[HSE] magnesium selenide [I-43m, no. 217]: calculated lowest direct bandgap = 3.99 eV [observed: MgSe (zinc blende, F-43m): band gap 4.05 eV (300 K)]
[r²SCAN] Na2Nb3Tc3Te6 [P-6, no. 174]: theoretical density = 6.47 g cm⁻³, formation energy ΔE_cp relative to the most competing phases = -24 meV per atom, cohesive energy per atom = 4.45 eV atom⁻¹
[r²SCAN] RaMn2OsO6 [P1, no. 1]: theoretical density = 6.77 g cm⁻³, cohesive energy per atom = 5.23 eV atom⁻¹
[r²SCAN+U] LiMn2ScO6 [R3, no. 146] (remark: the magnetic order is undecided): largest atom-resolved magnetic moment = 2.63 μB, saturation magnetization = 0.70 T, lowest energy among non-FM spin configurations, referenced to FM = -1 meV per magnetic atom
[r²SCAN+rVV10] RbNaHfTe3 [C2/c, no. 15]: magnetic moment = 0.0 μB/atom
[r²SCAN+rVV10] Cs2InNbSe4 [I-42m, no. 121]: mean atomic volume = 35 Å^3/atom
[r²SCAN] Rb2YbZnF6 [Fm-3m, no. 225]: theoretical density = 5.40 g cm⁻³, formation energy ΔE_cp relative to the most competing phases = 63 meV per atom, cohesive energy per atom = 4.23 eV atom⁻¹
[r²SCAN] Nb5N6 [P63/mcm, no. 193]: E_form = -1.3 eV atom⁻¹